{"compound": "amorphous oxide of In and Zn in the atomic ratio 2:1", "system": "O atom (neighbours In at 2.14 Å (which has 5 O), In at 2.19 Å (5 O), In at 2.31 Å (4 O), In at 2.54 Å (6 O); 2.1 Å from the defect) at an O vacancy (charge 0; the missing O was bonded to 3 In; nearest metals In at 1.9 Å, In at 2.0 Å, In at 2.5 Å, Zn at 3.0 Å and Zn at 3.1 Å)", "method": "LAK with a full core hole on r2SCAN geometries", "remark": "such values missed their lab check; a learned potential made the glass", "shift of the onset of the O K-edge absorption (relative to the same atom without the defect) [eV]": -0.28, "shift of the centroid of the O K-edge absorption (relative to the same atom without the defect) [eV]": 0.07}